DFT results

Crystal	Symmetry	Functional	Result
Zn7Cu5La	#44	DFT-r2SCAN	electrons per atom (filled shells, La 5d) 3.1; band centre from the Fermi level (filled shells, La 5d) -2.24 eV; electrons per atom (filled shells, La 4f) 0.2; band centre from the Fermi level (filled shells, La 4f) -2.17 eV; electrons per atom (filled shells, Cu 3d) 9.8; band centre from the Fermi level (filled shells, Cu 3d) -3.20 eV
BiTm2K3Se6	#12	r2SCAN+rVV10	electrons per atom (filled shells, K 3p) 6.0; band centre from the valence band top (filled shells, K 3p) -13.19 eV; electrons per atom (filled shells, Tm 5d) 1.8; electrons per atom (filled shells, Bi 6s) 2.0; band centre from the valence band top (filled shells, Bi 6s) -9.64 eV; electrons per atom (filled shells, Bi 6p) 2.2
NaZn(BH4)3	P21/c	DFT-r2SCAN	electrons per atom (filled shells, Zn 3d) 10; band centre from the valence band top (filled shells, Zn 3d) -4.71 eV; electrons per atom (filled shells, B 2p) 2.9; band centre from the valence band top (filled shells, B 2p) -1.24 eV; electrons per atom (filled shells, H 1s) 1.0; band centre from the valence band top (filled shells, H 1s) -2.59 eV
LaRuIrP2	P4/nmm	DFT-r2SCAN	electrons per atom (filled shells, La 5d) 2.3; band centre from the Fermi level (filled shells, La 5d) -3.21 eV; electrons per atom (filled shells, La 4f) 0.2; band centre from the Fermi level (filled shells, La 4f) -2.15 eV; electrons per atom (filled shells, Ru 4d) 7.4; band centre from the Fermi level (filled shells, Ru 4d) -2.69 eV
TlRbSe2	#140	r2SCAN+rVV10	electrons per atom (filled shells, Rb 4p) 6.0; band centre from the valence band top (filled shells, Rb 4p) -10.35 eV; electrons per atom (filled shells, Tl 6s) 1.2; band centre from the valence band top (filled shells, Tl 6s) -5.79 eV; electrons per atom (filled shells, Tl 6p) 1.5; electrons per atom (filled shells, Se 4p) 4.7
Sc2RhPt9	P4/mmm	DFT-r2SCAN	electrons per atom (filled shells, Sc 3d) 1.8; band centre from the Fermi level (filled shells, Sc 3d) -3.29 eV; electrons per atom (filled shells, Rh 4d) 8.2; band centre from the Fermi level (filled shells, Rh 4d) -2.66 eV; electrons per atom (filled shells, Pt 5d) 8.9; band centre from the Fermi level (filled shells, Pt 5d) -3.49 eV
CH7ClCuN2O6	#62	r2SCAN+U+rVV10	electrons per atom (filled shells, Cu 3d) 9.3; band centre from the valence band top (filled shells, Cu 3d) -3.11 eV; electrons per atom (filled shells, C 2p) 1.9; band centre from the valence band top (filled shells, C 2p) -6.49 eV; electrons per atom (filled shells, O 2p) 4.7; band centre from the valence band top (filled shells, O 2p) -3.76 eV
Al2CuPd2MgY3	#38	DFT-r2SCAN	electrons per atom (filled shells, Al 3p) 2.5; band centre from the Fermi level (filled shells, Al 3p) -2.48 eV
Rb5Se3	I4/m	r2SCAN+rVV10	electrons per atom (filled shells, Rb 4p) 6.0; band centre from the valence band top (filled shells, Rb 4p) -11.01 eV; electrons per atom (filled shells, Se 4p) 5.2; band centre from the valence band top (filled shells, Se 4p) -0.73 eV
Ag2Ba2Te3	#12	r2SCAN+rVV10	electrons per atom (filled shells, Te 5p) 5.2; band centre from the valence band top (filled shells, Te 5p) -2.04 eV
In2Cr2F7	Cmmm	r2SCAN+U	electrons per atom (filled shells, F 2p) 5.6; band centre from the Fermi level (filled shells, F 2p) -6.74 eV
SnBeAsP	#24	DFT-r2SCAN	electrons per atom (filled shells, Sn 5s) 1.3; band centre from the valence band top (filled shells, Sn 5s) -8.00 eV; electrons per atom (filled shells, Sn 5p) 2.2; electrons per atom (filled shells, As 4s) 1.4; band centre from the valence band top (filled shells, As 4s) -11.00 eV; electrons per atom (filled shells, As 4p) 3.6
CoFe5Ge6	#10	DFT-r2SCAN	electrons per atom (filled shells, Fe 3d) 6.9; band centre from the Fermi level (filled shells, Fe 3d) -2.92 eV; electrons per atom (filled shells, Co 3d) 8.0; band centre from the Fermi level (filled shells, Co 3d) -2.33 eV; electrons per atom (filled shells, Ge 4s) 1.5; band centre from the Fermi level (filled shells, Ge 4s) -9.39 eV
ordered ZnTe0.5S0.5	#115	DFT-r2SCAN	electrons per atom (filled shells, S 3p) 5.2; band centre from the valence band top (filled shells, S 3p) -3.23 eV
ordered Cs1.5Na0.5Te	#72	r2SCAN+rVV10	electrons per atom (filled shells, Cs 5p) 6.0; band centre from the valence band top (filled shells, Cs 5p) -8.64 eV; electrons per atom (filled shells, Te 5s) 1.8; band centre from the valence band top (filled shells, Te 5s) -8.98 eV; electrons per atom (filled shells, Te 5p) 5.3; band centre from the valence band top (filled shells, Te 5p) -0.45 eV
UScRa2O6	#225	r2SCAN+U	electrons per atom (filled shells, Sc 3d) 1.2; band centre from the valence band top (filled shells, Sc 3d) -3.29 eV; electrons per atom (filled shells, U 6d) 1.8; band centre from the valence band top (filled shells, U 6d) -3.80 eV; electrons per atom (filled shells, U 5f) 2.6; band centre from the valence band top (filled shells, U 5f) -1.59 eV
C15H11CuN11	#2	r2SCAN+rVV10	electrons per atom (filled shells, Cu 3d) 9.3; band centre from the valence band top (filled shells, Cu 3d) -2.12 eV; electrons per atom (filled shells, C 2p) 2.5; band centre from the valence band top (filled shells, C 2p) -5.50 eV; electrons per atom (filled shells, N 2p) 3.3; band centre from the valence band top (filled shells, N 2p) -4.60 eV
UGeH	#63	DFT-r2SCAN	electrons per atom (filled shells, Ge 4p) 2.6; band centre from the Fermi level (filled shells, Ge 4p) -3.13 eV; electrons per atom (filled shells, H 1s) 1.0; band centre from the Fermi level (filled shells, H 1s) -5.11 eV
In5NbSc6	#65	DFT-r2SCAN	electrons per atom (filled shells, In 5p) 2.5; band centre from the Fermi level (filled shells, In 5p) -2.25 eV
Pd8Nb2Ti	#12	DFT-r2SCAN	electrons per atom (filled shells, Ti 3d) 2.7; band centre from the Fermi level (filled shells, Ti 3d) -2.29 eV; electrons per atom (filled shells, Nb 4d) 4.0; band centre from the Fermi level (filled shells, Nb 4d) -3.00 eV; electrons per atom (filled shells, Pd 4d) 9.2; band centre from the Fermi level (filled shells, Pd 4d) -3.47 eV
BiSc6Se3S2	C2/m	DFT-r2SCAN	electrons per atom (filled shells, Bi 6s) 1.6; band centre from the Fermi level (filled shells, Bi 6s) -11.80 eV; electrons per atom (filled shells, Bi 6p) 4.0; band centre from the Fermi level (filled shells, Bi 6p) -3.04 eV; electrons per atom (filled shells, Sc 3d) 1.9; band centre from the Fermi level (filled shells, Sc 3d) -3.16 eV
Bi3SnSb4	#38	r2SCAN+rVV10	electrons per atom (filled shells, Bi 6p) 2.9; band centre from the Fermi level (filled shells, Bi 6p) -3.07 eV; electrons per atom (filled shells, Sb 5s) 1.7; band centre from the Fermi level (filled shells, Sb 5s) -8.97 eV; electrons per atom (filled shells, Sb 5p) 3.3; band centre from the Fermi level (filled shells, Sb 5p) -2.59 eV
In2Se2S	#12	r2SCAN+rVV10	electrons per atom (filled shells, In 5s) 1.0; band centre from the valence band top (filled shells, In 5s) -5.61 eV; electrons per atom (filled shells, In 5p) 1.5; electrons per atom (filled shells, Se 4p) 4.5; band centre from the valence band top (filled shells, Se 4p) -1.83 eV; electrons per atom (filled shells, S 3p) 4.7
BiMnGeO5	C2/c	r2SCAN+U	electrons per atom (filled shells, Ge 4s) 0.5; band centre from the valence band top (filled shells, Ge 4s) -7.40 eV; electrons per atom (filled shells, Ge 4p) 1.0; band centre from the valence band top (filled shells, Ge 4p) -4.50 eV; electrons per atom (filled shells, O 2p) 5.0; band centre from the valence band top (filled shells, O 2p) -2.89 eV